First-principles data

formula & symmetry & case & functional & calculated energy gap [eV] \\
\hline
monoclinic C₄H₇BrINS₂ & Cc, no. 9 & at 12 GPa & r2SCAN+D3(BJ) & 2.40 \\
monoclinic Ca₂MoO₅ & C2, no. 5 & - & hybrid DFT (HSE06) & 4.53 \\